- near-interface Si dangling bond with one Si–Si and two Si–O back bonds in a stack of SiO2 on Si0.75Ge0.25(110) coherently strained to Si, 1.4 Å into the amorphous SiO2 from interface 1, total charge 0, reaction: Si-F + H2O → Si-OH + HF: HSE (remark: one path at one site in one model; an end point may not be fully relaxed; not checked against measurements) ΔETS relative to a lone neutral passivated DB and H2O gas 1.28 eV, product-state energy referenced to the isolated neutral passivated defect and gaseous H2O 0.31 eV